DFT results

| Crystal | Space group | System | Theory | Remark | Result |
|---|---|---|---|---|---|
| BeO (beryllium oxide) | P4₂/mnm, tetragonal | Cu dopant on a Be site, in the growth that favours it most | r2SCAN with HSE06 band edges | further charges may be stable | defect formation enthalpy with the Fermi energy at midgap 1.63 eV |
| Ba₃Al₄O₉ | P-1, triclinic | Al monovacancy, site 2i at 0.41 0.18 0.81 | r2SCAN with HSE06 band edges | further charges may be stable | double donor level (+2/+1) above Ev 0.66 eV; double donor level (+2/+1) below Ec 4.76 eV; donor level (+1/0) above Ev 1.10 eV; donor level (+1/0) below Ec 4.32 eV; acceptor level (0/-1) above Ev 1.46 eV; acceptor level (0/-1) below Ec 3.96 eV |
| BaCaAu₃(001) | Cmcm, orthorhombic | BaCaAu₃-terminated, with BaCaAu₃ beneath | DFT (r2SCAN) | - | electron work function 3.05 eV |
| Ba₂InGaO₅ | Imma, orthorhombic | Ga-on-In antisite | r2SCAN with HSE06 band edges | - | donor level (+1/0) above Ev 0.28 eV; donor level (+1/0) below Ec 2.63 eV |
| BiTeI | P21/m | Bi on Te's site | r2SCAN+rVV10 with HSE06 band edges | further charges may be stable | photoluminescence linewidth at 300 K for recombination of a conduction-band electron with the defect in charge state 0 0.24 eV |
| La₂Pd₂Bi(110) | P4/mbm, tetragonal | terminated by a half-occupied layer of Bi, with La beneath | r2SCAN+rVV10 | - | out-of-plane displacement of outer bismuth atoms (positive away from the slab centre) -0.25 Å |
| Gd₂Au₂Sn(110) | P4/mbm, tetragonal | terminated by a half-occupied layer of Gd, with Au beneath | DFT (r2SCAN) | - | electron work function 3.71 eV |
| K₄Er₃ScO₈ | R-3m, rhombohedral | Er monovacancy | r2SCAN with HSE06 band edges | - | non-4f unpaired-electron count for net charge -2 1; non-4f unpaired-electron count for net charge -3 0.00 |
| NaMoSbO₅(100) | P2₁/c, monoclinic | O-terminated, with Na beneath | DFT (r2SCAN) | - | out-of-plane displacement of outer oxygen atoms (positive away from the slab centre) -0.18 Å |
| HfZr5N6 | C2/m | (10-1) surface, ending in HfZr5N6 over HfZr5N6 | DFT (r2SCAN) | - | surface formation energy 1.59 J/m2 |
| CaAu4Si2 | Cmmm | (010) surface, ending in 2 Au over Si | DFT (r2SCAN) | - | electron work function 4.23 eV |
| Y₆IrI₁₀(001) | P-1, triclinic | I-terminated, with I and I beneath, from the bulk band edges | hybrid DFT (HSE06) | - | ionization energy 4.29 eV |
| CuGa2AsS2 | I-4m2 | S vacancy | DD-RSH-CAM | - | acceptor level (0/-1) above Ev 0.83 eV; acceptor level (0/-1) below Ec 0.66 eV |
| AgCuHgGeTe4 | I-4 | (112) surface, ending in Te over Te, Te, Te and AgCuHgGe and, on the other side, ending in AgCuHgGe over Te | r2SCAN+rVV10 | - | mean E_surf 0.46 J/m2; mean direction-averaged surface stress (tensile positive) 0.4 N/m |
| Ba₃MnNb₂O₉ (barium manganese niobate) | P-3m1, trigonal | (0001) surface, terminated by a half-occupied layer of Mn, with Ba beneath | r2SCAN+U | - | out-of-plane displacement of outer manganese atoms (positive away from the slab centre) -0.43 Å |
| Cu₂Mg₀.₅Mn₀.₅SiSe₄ | Pmn2₁, orthorhombic | disordered solid solution | DFT (r2SCAN) | - | mean nearest-neighbour Mg–Se distance 2.59 Å; mean nearest-neighbour Mn–Se distance 2.55 Å |
| BiIn₂Se₄ | P4/nnc, tetragonal | H interstitial defect | r2SCAN+rVV10 with HSE06 band edges | - | donor level (+1/0) above Ev 1.25 eV; donor level (+1/0) below Ec 1.04 eV; acceptor level (0/-1) above Ev 1.70 eV; acceptor level (0/-1) below Ec 0.60 eV |
| ZnBe₃Se₄ | P-43m, cubic | Zn monovacancy | r2SCAN with HSE06 band edges | further charges may be stable | photoluminescence linewidth at 300 K for recombination of a conduction-band electron with the defect in charge state -1 0.34 eV |
| WMoS4 | Amm2 | S on Mo's site | hybrid DFT (HSE06) | - | acceptor level (0/-1) above Ev 0.80 eV; acceptor level (0/-1) below Ec 0.73 eV; double acceptor level (-1/-2) above Ev 1.43 eV; double acceptor level (-1/-2) below Ec 0.10 eV |
| CaCuP | P63/mmc | Mg on Cu's site, in the growth that favours it most | r2SCAN with HSE06 band edges | - | defect formation enthalpy with the Fermi energy at midgap 1.36 eV |
| tetragonal SrSnO3 | I4/mcm | interstitial H | DD-RSH-CAM | - | donor level (+1/0) above Ev 4.80 eV; donor level (+1/0) below Ec 0.01 eV |
| YP₅O₁₄ (yttrium pentaphosphate) | C2/c, monoclinic | Li interstitial defect, in the growth that favours it most | r2SCAN with HSE06 band edges | further charges may be stable | formation energy E_f of the defect with charge +1 for a Fermi level at the top of the valence band -2.84 eV |
| KNa₂FeO₃(001) | Pnma, orthorhombic | terminated by 2 Na, with O beneath, from the bulk band edges | hybrid DFT (HSE06) | - | ionization energy 4.28 eV |
| C10H8CdN2O4S | P-421m | - | r2SCAN+rVV10 | - | convex hull distance ΔE_hull 237 meV atom⁻¹; atomization energy per atom 5.01 eV per atom; mass per unit volume 2.18 g/cm^3 |